Calculated properties

Crystal & System & Theory & Remark & ¹⁷O C_Q [MHz] \\
\hline
a-InGaZnO$_4$ (cooling rate 270 K/ps) & O atom (bonded to 2 In and 1 Ga; 3.13 Å from the defect) at an O vacancy holding one H (charge +1; as H on metal; the missing O was bonded to 2 In, 1 Ga and 1 Zn; nearest metals In at 2.0 Å, Zn at 2.2 Å, In at 2.8 Å, Ga at 3.3 Å and Ga at 3.5 Å) & LAK on r²SCAN geometries & such values missed their lab check; a learned potential made the glass; includes a lasting rearrangement of the glass & 5.66 \\